Computed values

1. gas-phase reaction Ge(NHMe)4 → GeH(NHMe)3 + HN=CH2: PBE0-D3(BJ) (remark: not checked against measurements) one-step enthalpic barrier at 298 K 299.5 kJ mol⁻¹, one-step entropy change on activation at 298 K and 1 bar -11 J/(mol K)
2. the gas-phase reaction Si(CH3)3(OCH3) + cyclo[OSiH2OSiH2OSiH2] → Si(CH3)3(OSiH2OSiH2OSiH2OCH3), second reactant: a molecular model of a siloxane ring of three Si; surface modeled: silica: PBE0-D3(BJ)//ωB97X-D3(BJ) (remark: not checked against measurements) enthalpy of the singlet transition state relative to the separated reactants at 298 K 91.1 kJ mol⁻¹